clean Ru(0001), reaction Ru(tmm)(CO)3 → C7H5O3Ru* + H* (by C-H scission; Ru(tmm)(CO)3 = tricarbonyl(trimethylenemethane)ruthenium) at a full inhibitor layer of 1,3-dimethylimidazol-2-ylidene (bound by IMe → C5H7N2* + ½ H2; 3.8 per nm²), 1.57 nm² cell, gas at 10 Pa / transition-state theory on r2SCAN+rVV10 (remark: not checked against measurements; from a constrained structure, not a true saddle; the final products' energy is unknown; with estimated vibrations) / log10 of the net rate per site in s⁻¹, ignoring competing reactions (150 °C): -43.1 / log10 of the net rate per site in s⁻¹, ignoring competing reactions (250 °C): -35.1 / log10 of the net rate per site in s⁻¹, ignoring competing reactions (350 °C): -29.6
methylated a-SiO₂ (SiOCH model) with 2.8 Si-CH₃ and 1.4 OH per nm², reaction O-[C3H9Si]* + Ru(EtCp)(dmpd) → O-Ru(EtCp)* + [C3H9Si]dmpd (Ru(EtCp)(dmpd) = (2,4-dimethylpentadienyl)(ethylcyclopentadienyl)ruthenium) at a full inhibitor layer of (dimethylamino)trimethylsilane (bound by SiMe3(NMe2) + H* → SiC3H9* + C2H7N; 0.7 per nm²), 1.45 nm² cell, gas at 10 Pa / transition-state theory on HSE06-D3(BJ)//r2SCAN+rVV10 (remark: not checked against measurements; one patch of a glass that a learned potential made; the slab may have a lower form; with estimated vibrations) / log10 of the net rate per site in s⁻¹, ignoring competing reactions (150 °C): -33.8 / log10 of the net rate per site in s⁻¹, ignoring competing reactions (250 °C): -27.6 / log10 of the net rate per site in s⁻¹, ignoring competing reactions (350 °C): -23.4
bare Cu(111), reaction SiH3(nBu) → SiH2(nBu)* + H* (SiH3(nBu) = butylsilane), 0.88 nm² cell, gas at 10 Pa / transition-state theory on r2SCAN+rVV10 (remark: this method missed its lab check on sticking probabilities; assumes that the H is carried off; no saddle was found) / log10 of the net rate per site in s⁻¹, ignoring competing reactions (150 °C): 4.4 / log10 of the net rate per site in s⁻¹, ignoring competing reactions (250 °C): 4.4 / log10 of the net rate per site in s⁻¹, ignoring competing reactions (350 °C): 4.4 / log10 of the net rate per site in s⁻¹, ignoring competing reactions (450 °C): 4.3
hydroxylated m-ZrO₂(-111) with 4.5 bridging OH/nm², reaction Ru(tmm)(CO)3 → Ru(tmm)(CO)2* + CO (Ru(tmm)(CO)3 = tricarbonyl(trimethylenemethane)ruthenium) at a full inhibitor layer of aniline (bound by aniline + OH* → C6H6N* + H2O; 2.3 per nm²), 1.33 nm² cell, gas at 10 Pa / transition-state theory on rev-vdW-DF2//r2SCAN+rVV10 (remark: not checked against measurements; other bonds change too; with estimated vibrations) / log10 of the net rate per site in s⁻¹, ignoring competing reactions (150 °C): -18.3 / log10 of the net rate per site in s⁻¹, ignoring competing reactions (250 °C): -15.0 / log10 of the net rate per site in s⁻¹, ignoring competing reactions (350 °C): -12.7